Simulation summary

Ag8Cu (P-1), (001) surface, 18.3 Å film; r²SCAN+D3(BJ)-ATM (remark: doubtful: it includes the strain energy of another functional's geometry); surface energy σ: 1.30 J/m^2
Sr2Ir2InSi (P4mm, #99), barium on the strontium site (Ba_Sr) (9-fold site), 1 in 8; DFT-r2SCAN; substitution energy E_sub: 0.22 eV